Computed values

Crystal  System  Functional  Remark  Result
bare hexagonal La2O3(0001) surface  Mo atom (bonded to 6 C) of intact adsorbed Mo(CO)6, adsorbed at a surface density of 0.83 × 10¹⁴ per cm²  r2SCAN ΔSCF on r2SCAN+rVV10 geometries  not checked against measurements; a bond of the surface opens; less sure for a transition metal in a compound  initial-state part of the Mo 3d5/2 shift (relative to Mo bonded to 6 C in gaseous hexacarbonylmolybdenum) -1.12 eV
Mo(110), with half a layer of O in threefold hollows (2×1)  surface Mo atom (bonded to 2 O and 10 Mo, and to Cl of the adsorbate; 1.1 Å below the adsorbate-free surface's top heavy atom; one of 2 alike) beside intact adsorbed WCl5, coverage 0.89 per nm²  r2SCAN ΔSCF on r2SCAN+rVV10 geometries  its lab check passed, but had no case like this; partly dissociated, with a bond stretched by over 18%; at best metastable, as a reacted form is lower  Mo 3d5/2 BE shift from the substrate line (initial-state part only) 0.47 eV